At the r2SCAN level, MgTiO(PO4)F [Pna21] (no spin) shows a formation energy of -3.00 eV/atom.
According to r2SCAN, B2Ca3N3 [Cmmm, no. 65] has a formation energy of -0.95 eV/atom.
According to HSE06, KLiO [P4/nmm] has a formation energy of -1.40 eV/atom.
At the r2SCAN+rVV10 level, CuLuTe2 [P21/m, no. 11] shows a formation energy of -0.95 eV/atom.
According to r2SCAN, CuLuPbSe3 [Cmcm, no. 63] has a formation energy of -1.14 eV/atom.
According to r2SCAN, Ir4LiTi2 [P4/mmm, no. 123] has a formation energy of -0.55 eV/atom.
At the r2SCAN level, S4Sc3Ti [Pm-3m, no. 221] shows a formation energy of -1.96 eV/atom.
According to r2SCAN+rVV10, Ba3S5Ti [Pnma, no. 62] has a formation energy of -2.21 eV/atom.
According to r2SCAN, Au3Cd [I4/mmm, no. 139] has a formation energy of -0.16 eV/atom.
According to r2SCAN+rVV10, Cd5Hg3Zr [P31m, no. 157] has a formation energy of 0.01 eV/atom.
According to r2SCAN, SiTaTi2 [I-4, no. 82] has a formation energy of -0.55 eV/atom.
According to r2SCAN, Bi2Sn2Sr [P-3m1, no. 164] has a formation energy of -0.30 eV/atom.
At the HSE06 level, GeO4SrZn [I-4, no. 82] shows a formation energy of -2.10 eV/atom.
At the r2SCAN level, SrTa2O6 [Pnma] shows a formation energy of -3.30 eV/atom.
At the PBEsol level, ScZn2Zr [Fm-3m, no. 225] shows a formation energy of -0.32 eV/atom.
At the r2SCAN level, AcGaAlH [P3m1] shows a formation energy of -0.64 eV/atom.
At the r2SCAN level, LiZrGe [P-62m] shows a formation energy of -0.59 eV/atom.
According to r2SCAN, Ba2Mn2SbPF2 [P4mm] has a formation energy of -2.15 eV/atom.
At the r2SCAN+rVV10 level, BrCl2KSc [Cmcm, no. 63] shows a formation energy of -2.12 eV/atom.
At the r2SCAN+rVV10 level, scandium sesquitelluride [Fddd, no. 70] shows a formation energy of -1.44 eV/atom.
At the r2SCAN level, SrCuSb [P63/mmc] shows a formation energy of -0.83 eV/atom.
At the r2SCAN+rVV10 level, Cl5CsZn2 [P31m, no. 157] shows a formation energy of -1.70 eV/atom.
According to r2SCAN, AuO6Pb2Sr [Cmmm, no. 65] has a formation energy of -1.31 eV/atom.
According to r2SCAN+rVV10, sodium trifluoroberyllate [C2/c, no. 15] has a formation energy of -3.36 eV/atom.
According to r2SCAN, Bi2O2S [Pnnm] has a formation energy of -1.04 eV/atom.
At the r2SCAN level, barium yttrium tantalate [I4/m, no. 87] shows a formation energy of -3.48 eV/atom.
At the r2SCAN+rVV10 level, rock-salt yttrium monotelluride shows a formation energy of -1.54 eV/atom.
At the r2SCAN+D4 level, AgBr2 [C2/m, no. 12] shows a formation energy of -0.31 eV/atom.
According to r2SCAN+rVV10, IIrLa [P-3m1, no. 164] has a formation energy of -1.26 eV/atom.
At the r2SCAN+rVV10 level, BHS [R3m, no. 160] shows a formation energy of -0.39 eV/atom.
According to r2SCAN, InMg2Zn [Fm-3m, no. 225] has a formation energy of -0.06 eV/atom.
At the r2SCAN level, cubic zinc monoselenide shows a formation energy of -0.85 eV/atom. As measured, it has a formation enthalpy of -38 kcal/mol, or -0.824 eV/atom (298 K).